DFT results

PBEsol on r2SCAN geometries run on Ta2AlC [P63/mmc], V on Al's site (remark: not checked against measurements) finished: dissolution energy of V with elemental bulk V and Al as reference states = 1.16 eV
r²SCAN run on hexagonal titanium diboride [P6/mmm], point defect F_i, lowest-energy site, F coordinated by 1 B and 3 Ti, F from HF with H2 as by-product (remark: not checked against measurements) finished: solution energy without ZPE correction = 6.55 eV, ZPE-corrected solution energy = 6.53 eV
optB86b-vdW on r2SCAN geometries run on cubic platinum dialuminide [Fm-3m], point defect Sn_Pt, element-rich limits at μ_i = μ_i(pure element) or where a vacancy formation energy reaches zero, other compounds neglected (remark: not checked against measurements) finished: defect formation energy of dissolved Sn, Pt-rich chemical potentials, bulk Sn reference = 2.76 eV, defect formation energy of dissolved Sn, Al-rich chemical potentials, bulk Sn reference = 0.11 eV
r²SCAN run on NbSi2 [P6222], interstitial Na (remark: not checked against measurements; it pushes an atom of Si off its site) finished: dissolution energy of Na, referenced to bulk Na = 5.97 eV
PBEsol on rescaled r2SCAN geometries run on Ni3Si [Pm-3m], interstitial S, most stable site, S next to 6 Ni and 2 Si, S taken from S2 gas (remark: not checked against measurements; the small cell strains the interstitial, raising its energy) finished: solution energy without ZPE correction = 3.12 eV, ΔE_sol (with r2SCAN ZPE correction) = 3.16 eV
PBEsol on r2SCAN geometries run on orthorhombic molybdenum hemicarbide [Pbcn], point defect Be_Mo, element-rich limits at μ_i = μ_i(pure element) or where a vacancy formation energy reaches zero, other compounds neglected (remark: not checked against measurements) finished: defect formation energy of dissolved Be, Mo-rich chemical potentials, bulk Be reference = 1.37 eV, defect formation energy of dissolved Be, C-rich chemical potentials, bulk Be reference = 1.07 eV
RPBE on r2SCAN geometries run on cubic zirconium(IV) carbide [Fm-3m], point defect Mn_Zr, element-rich limits at μ_i = μ_i(pure element) or where a vacancy formation energy reaches zero, other compounds neglected (remark: not checked against measurements) finished: defect formation energy of dissolved Mn, Zr-rich chemical potentials, bulk Mn reference = 2.62 eV, defect formation energy of dissolved Mn, C-rich chemical potentials, bulk Mn reference = 1.75 eV
r²SCAN run on HfC [Fm-3m], La on Hf's site (remark: not checked against measurements) finished: dissolution energy of La with elemental bulk La and Hf as reference states = 5.25 eV